First-principles data

At the r2SCAN+rVV10 level, YAuTe2 (Amm2, #38) shows a wavelength of the dip in R(λ) of 420 nm and a reflectivity at the bottom of the spectral dip of 30 %.